{"formula": "Sr3SiO", "sg": "Pnma", "case": "(100) surface, 3.5 Å film", "xc": "hybrid DFT (HSE06)", "surface energy γ [J m-2]": 0.68}
{"formula": "Rh3Cu", "sg": "P-6m2", "case": "(11-20) face, 8.0 Å film", "xc": "hybrid DFT (HSE06)", "remark": "doubtful: it includes the strain energy of another functional's geometry", "surface energy γ [J m-2]": 2.12}
{"formula": "BaSrW2O8", "sg": "I-4m2", "case": "(100) face, 3.9 Å film", "xc": "hybrid DFT (HSE06)", "surface energy γ [J m-2]": 0.31}
{"formula": "BaNi2Si", "sg": "Pmmn", "case": "(100) face, 10.0 Å film", "xc": "DFT-PBEsol", "surface energy γ [J m-2]": 1.22}